Calculated properties

According to DFT-r2SCAN, orthorhombic IrLaO3 (#62) has a number of 2p electrons per oxygen atom in filled states of 4.8 and a band center ε_2p − E_VBM of occupied O states of -4.78 eV.
At the r2SCAN+rVV10 level, trigonal Zr3TeI7 (#156) shows a number of 5p electrons per iodine atom in filled states of 5.2 and a band center ε_5p − E_VBM of occupied I states of -3.17 eV.